orthorhombic Cu<sub>2</sub>Rb<sub>2</sub>STe in #38, under uniaxial strain of +3% in the [010] direction, other dimensions fixed by HSE06 => calculated direct gap E<sub>g</sub>,dir 2.564 eV
Cd2OTe in I-42d, +0.75% biaxial strain in the (100) plane by r2SCAN (remark: doubtful: the gap is so narrow that the bands may be crossed or inverted) => calculated direct gap E<sub>g</sub>,dir 0.170 eV
LaLuAl2O6 in P-3m1, at 15 GPa by LDA => calculated direct gap E<sub>g</sub>,dir 4.031 eV
orthorhombic CIF<sub>3</sub> in #36 by MS2 => calculated direct gap E<sub>g</sub>,dir 3.997 eV